Simulation summary

[r2SCAN+rVV10] cobalt(II) metaphosphate [C2/c, monoclinic]: surface energy γ of the lowest-energy face in its most stable termination = 0.81 J/m²
[r2SCAN+rVV10] Nb2Cr2C3 [R-3m, rhombohedral], non-spin-polarized: calculated band gap E_g = 0.00 eV
[r²SCAN] Dy2Ga2Al [Immm]: mass density = 7.57 g/cm³, signed distance to the hull of all other phases (positive above) = 53 meV/atom, electronic density of states at the Fermi level N(E_F) = 0.64 per eV per atom
[r²SCAN] (110) TiVN surface [P4/nmm, tetragonal]: surface formation energy = 2.24 J/m²
[r2SCAN+rVV10, against HSE06's band edges] Mg2TeSe [R3m, rhombohedral], N_i: E_C − E_D = 2.15 eV, acceptor level position above E_v = 1.32 eV, ionisation energy of the defect's deepest level with respect to the closer band edge = 1.31 eV
[r²SCAN] (111) Ag16Sn7WTe8S16 surface [Fmm2, orthorhombic] (remark: may be polar): surface formation energy = 0.32 J/m²
[HSE06] Lu3B5O12 [Pmna, orthorhombic]: formation enthalpy = -3.04 eV atom⁻¹
[a fit to the RPA's screening (on r2SCAN's bands)] KSrBiHfO6 [F-43m, cubic]: screening wavenumber = 1.39 Å⁻¹
[r2SCAN+rVV10] (211) MgCdGe2P4 surface [I-4, tetragonal]: surface formation energy = 0.99 J/m²
[r²SCAN] (10-1) Hf3FeSi3 surface [C2/m, monoclinic]: E_vac − E_F = 3.83 eV
[r²SCAN] CaFe2O4-type BaDy2O4: formation enthalpy = -3.61 eV atom⁻¹
[HSE06] sanmartinite (zinc tungsten oxide): formation enthalpy = -1.96 eV atom⁻¹ [measured: formation enthalpy -1230.9 kJ/mol (monoclinic, 298 K)]
[r²SCAN] Ca2PN3 [Cmce, orthorhombic]: effective mass of electrons = 0.63 m_0
[RPBE] (114) MnRu4Ga3 surface [I4/mmm, tetragonal] (remark: on (114), next to Mn and Ru): ΔE‡(N2* dissociation, RPBE) = 2.01 eV, dissociative adsorption barrier of gas-phase N2 (RPBE) = 1.54 eV, RPBE energy of N2 fragments coadsorbed on neighboring sites = -1.61 eV, N2 dissociation TS energy (RPBE) = 1.544 eV
[r²SCAN] (11-21) HfCuGe surface [P-62m, hexagonal]: surface formation energy = 1.43 J/m²
[r²SCAN] (211) Heusler Pd2TiSn surface: surface formation energy = 1.45 J/m²
[a fit to the RPA's screening (on r2SCAN's bands)] Cu3Ta7O19 [P6_3/m, hexagonal]: screening wavenumber = 1.36 Å⁻¹
[r²SCAN] Pb16PtZr12Ti3O48 [P1], (101) surface (remark: perhaps lowered by a distortion): surface formation energy = 1.03 J/m²
[r²SCAN] Bi7O6F9 [Aem2]: formation enthalpy = -2.03 eV atom⁻¹
[r²SCAN] Be7Al8ReSi8N24 [P1]: bulk modulus B = 218 GPa
[r2SCAN+rVV10] CoSn23Ge8Te32 [Cm, monoclinic]: magnetic moment per atom = 0.00 μB per atom
[HSE06] Pm16TeSe7O48 [P-1, triclinic] (remark: 4f levels left out): calculated SOC-corrected band gap = 4.79 eV
[r²SCAN] Ca2Sn3O8 [C2/m, monoclinic]: mass density = 5.20 g/cm³, signed distance to the hull of all other phases (positive above) = 16 meV/atom, E_coh per atom = 5.13 eV atom⁻¹
[HSE06 with spin-orbit coupling] SrTeS3 [Pna2_1, orthorhombic]: HSE06 direct–fundamental gap difference including SOC = 0.00 eV, spin–orbit lowering of the HSE06 gap E_g = 0.09 eV
[r²SCAN] Hg1212 [P4/mmm, tetragonal]: magnetic moment per atom = 0.00 μB per atom
[HSE06] Cu3Nb2O8 [P-1, triclinic]: cell volume per atom = 11.6 A^3/atom
[r²SCAN] (101) HfIrGe surface [Pnma, orthorhombic]: surface formation energy = 1.92 J/m²
[HSE06] Ba2La2Se5 [Pnma, orthorhombic]: calculated direct band gap = 2.19 eV, calculated SOC-corrected band gap = 2.11 eV
[r²SCAN] La4YIrSb2 [Pnma, orthorhombic]: bulk modulus B = 56 GPa
[r²SCAN] AuGa2 [Fm-3m, cubic]: modulus of rigidity (G) = 19 GPa, Young's modulus (Y) = 53 GPa
[r²SCAN] YBi2O4Cl [P4/mmm], (001) surface: ionisation energy = 6.89 eV
[r2SCAN+rVV10] (110) AgGaGeSe4 surface [I-4, tetragonal]: surface formation energy = 0.75 J/m²